At the PBE level, fluorite-type CoSi2 (No. 225) (+2% uniaxial strain parallel to [111]) shows an a of 5.375 Å, a theoretical density of 4.926 g/cm³, an average nearest-neighbor distance of 2.323 Å, a d_min(Co–first shell) of 2.323 Å, a maximum distance from Co to its first-shell neighbors of 2.342 Å and a strain averaged over the two transverse directions of -0.594 %. In experiments on unstrained CoSi2 (CaF2 structure, Fm-3m), a = 5.356 Å (298 K). In experiments on unstrained CoSi2 (Fm-3m), the density is 4.9 g/cm³ (300 K).
According to AM05, ScCu2InO4 (C2/m) (remark: doubtful: it includes the strain energy of another functional's geometry) has a ΔHf of -1.69 eV/atom.